At the r2SCAN level, tetragonal Na$_3$RhSi [P4/mmm] shows a solar-weighted absorptance of a planar surface of 35 %, a plasmonic FOM (−Re ε/Im ε) at 633 nm of 0.59, a reflectance R at λ = 633 nm of 51 %, a visible light transmittance of a film 10 nm thick of 51 %, a reflectance difference between polarizations at 633 nm of 10 points and a mean imaginary relative permittivity ε″ due to interband transitions in the 800–2500 nm range of 22.1.

According to r2SCAN, HfTiN2 [I41/amd] has a solar-weighted absorptance of a planar surface of 22 %, a plasmonic FOM (−Re ε/Im ε) at 633 nm of 4.50, a reflectance R at λ = 633 nm of 88 %, a reflectance difference between polarizations at 633 nm of 6 points and a ratio of the second-largest to the largest principal plasma energy of 1.